Computed values

## Si(111), with one F on each top Si atom, etch step (*Si)3Si• + NF3(g) → (*Si)3SiF + NF2(g) (the dangling bond taking F from NF3), 1.15 nm² cell
HSE06-D3(BJ)//r²SCAN+rVV10 with a CCSD(T) cluster correction results
remark: not checked against measurements
reactant adsorption energy before reaction (negative means binding): -0.12 eV
E$_{rxn}$, isolated reactants to isolated products: -3.24 eV
reaction energy to the adsorbed products, referenced to the separated reactants, excluding desorption: -3.33 eV
desorption energy of the gaseous reaction product: 0.09 eV

## surface reaction SiI* + H* → HI* + Si* on the Co/Si-terminated CoSi(100) surface
rev-vdW-DF2 results
remark: the saddle is mainly another motion than the bond's breaking
d(Si–I) at the transition state for the bond being cleaved: 3.97 angstrom
I-H bond length in the transition state (forming bond): 1.66 angstrom
imaginary frequency of the transition state (magnitude, rigid slab): 64 cm-1
q$_{Bader}$(ads) at the TS: 0.22 e
zero-point energy correction to the forward activation energy: -0.03 eV